compound  space group  functional  result
Pd8Ga2Sn  Immm  r2SCAN  Ga-site V_zz 2.37 ×10²¹ V/m²; Ga-site field-gradient asymmetry parameter 0.58; modulus of the gallium nuclear quadrupole coupling e²Qq/h 9.79 MHz; highest Ga NQR frequency 5.17 MHz; Sn-site V_zz -3.94 ×10²¹ V/m²; Sn-site field-gradient asymmetry parameter 0.04
ZrNiRhIn  F-43m  r2SCAN  mean Bader atomic volume of zirconium 13.3 Å³; mean Bader atomic volume of nickel 15.0 Å³; mean Bader atomic volume of rhodium 20.1 Å³; mean Bader atomic volume of indium 16.9 Å³
La6MgTe8  Fm-3m  r2SCAN+rVV10  volume-specific absorption cross-section σ_abs/V of a small sphere in H₂O (400–700 nm) 5.7 μm²/μm³; volume-specific absorption cross-section σ_abs/V of a small sphere in H₂O (700–1350 nm) 18 μm²/μm³
Mg15In4Sn  P4/mmm  r2SCAN  In 5s PDOS at E_F (states/eV/In atom) 0.065; In 5p PDOS at E_F (states/eV/In atom) 0.68; Sn 5s PDOS at E_F (states/eV/Sn atom) 0.040; Sn 5p PDOS at E_F (states/eV/Sn atom) 0.42
Fe2V(PO4)3  C2/c  r2SCAN+U  mean Bader atomic volume of iron 7.6 Å³; mean Bader atomic volume of vanadium 9.0 Å³; mean Bader atomic volume of phosphorus 2.8 Å³; mean Bader atomic volume of oxygen 14.9 Å³
LaRhPdGe2  P4/nmm  r2SCAN  occupation n_5d per La atom 2.1; La 5d-band center vs. E_F (occupied states) -2.54 eV; occupation n_4f per La atom 0.2; La 4f-band center vs. E_F (occupied states) -1.90 eV; occupation n_4d per Rh atom 8.3; Rh 4d-band center vs. E_F (occupied states) -2.69 eV
K5SrNbP4  Cc  r2SCAN with spin–orbit coupling  r2SCAN+SOC band gap 1.59 eV
Hf2PdAg3  P4mm  r2SCAN  volume dependence of the magnetic moment, ∂ln m/∂ln V 0.78; K 141 GPa
CsBaPuO4  I4mm  r2SCAN+U  size of the spin moment per plutonium atom with spin-orbit interaction included 2.55 μB
La8BiSb5  I-4  r2SCAN+rVV10  maximum ρλ over the transport axes 30.5 ×10⁻¹⁶ Ω m²; current spin polarization -3 %
Ag2HgGeO4  Fmm2  r2SCAN  reflectivity for light of wavelength 450 nm 15 %; reflectivity for light of wavelength 550 nm 15 %; reflectivity for light of wavelength 633 nm 15 %; reflectivity for light of wavelength 650 nm 15 %
C2H6BaN4O5  P21/c  r2SCAN+rVV10  incompressibility 33 GPa